Formula & Space group & Case & Theory & Remark & E_vac − E_CBM [eV] \\
\hline
CaYIr & - & (110) slab, slab thickness of about 7 Å & HSE06 hybrid DFT & doubtful & 3.03 \\
Hg3Zn2Te5 & C2 & (100) surface, 5.0 Å film & optB88-vdW & - & 3.39 \\
Li2PbGeS3Se & Cm & (010) surface, 9.2 Å film & r2SCAN meta-GGA & - & 2.94 \\
ordered Cd₀.₈Zn₀.₂S (100) surface & Imm2 & 4.0-Å-thick slab & SG4 & - & 3.61 \\